Calculated properties

complex of one oxygen vacancy and 2 hydrogen atoms near the interface of amorphous SiO₂ with the β-Ga₂O₃(2̄01) substrate, depth 1.0 Å in β-Ga₂O₃ (from interface 1) by HSE (remark: one site in one model; includes a wider rearrangement of the stack; its depth differs with its charge; this method missed its lab check) -> (+2/0) defect level above EV of β-Ga₂O₃ 3.34 eV
an O vacancy near the interface of amorphous Al2O3 on β-Ga2O3(-201), 3.1 Å into the amorphous Al2O3 from interface 1, at a site bonded to 3 Al by HISS (remark: one site in one model; one charge is only metastable; a lower structure may be missing; the same calculation in HSE06 missed its lab check) -> (+2/+1) defect level above EV of β-Ga₂O₃ 6.03 eV, (+2/0) defect level above EV of β-Ga₂O₃ 5.60 eV